Calculated properties

Formula  Space group  Case  Method  Remark  Result
Ta2Si3C5  I-4m2  N substituting for C (site 2 of 3), 20% N  r2SCAN  -  DOS near EF (about ±0.4 eV) 0.451 states/eV per atom
ZrHf₃S₁₂  -  sheet  PBEsol  -  mixing enthalpy ΔH_mix with respect to ZrS₃ and HfS₃ in the same 2D structure 0.093 meV per atom
Tl₂Cs₂Cl₃F₃  R3m  neutral vacancy on the chlorine sublattice (V_Cl), 30-atom supercell, elemental reference states  PBE  -  formation enthalpy 1.54 eV
Zr₃Hf  P6̄m2  -  SevenNet-0 (machine-learned potential)  without LO-TO splitting  highest optical phonon frequency at Γ 101 cm-1
cesium iodide  Fm3̄m  (001) slab, 7.6-Å-thick slab  PET-OMat-S (machine-learned potential)  -  E_surf 0.06 J/m²
ZrHfS₂Te₂  Pm  -  PBE+D3(BJ)  -  E_form -1.24 eV/atom
Al₂GaPAs₂  P3m1  neutral aluminum antisite on the gallium site (Al_Ga), 24-atom supercell, elemental reference states  PBE  -  formation enthalpy -0.29 eV
MnMgTe₂  P4̄m2  gallium substitutional on magnesium (Ga_Mg), 1-in-8 replacement  HSE06  -  calculated largest gap near EF 1.473 eV; calculated gap between the highest occupied and lowest unoccupied levels 0.376 eV; highest spin moment of any atom 4.421 Bohr magnetons